Calculated properties

RPBE run on Co in P63/mmc, Cu on Co's site at the prismatic ⟨a⟩ edge dislocation, Burgers vector 1/3⟨11-20⟩, line along [0001], glide plane (1-100), one defect per 8.2 Å of line (remark: the same calculation in r2SCAN missed its lab check in other metals) finished: binding energy to the dislocation (positive if they attract) = 0.34 eV
harmonic transition-state theory on r²SCAN+rVV10//rev-vdW-DF2 run on reaction CO2* → CO* + O* on Al/Ni-terminated NiAl(110) precovered with 8.5 CO per nm², 0.94 nm² cell (remark: the same calculation in rev-vdW-DF2 missed its lab check on clean surfaces' barriers; the surface itself rearranges) finished: log10 of the forward rate constant in s⁻¹ (200 °C) = 1.8, log10 of the forward rate constant in s⁻¹ (300 °C) = 3.3, log10 of the forward rate constant in s⁻¹ (400 °C) = 4.4, log10 of the backward rate constant in s⁻¹ (300 °C, per site at unit coverages) = 0.8, log10 of the reaction probability per collision from the gas (300 °C, if the layer doesn't block it) = -9.0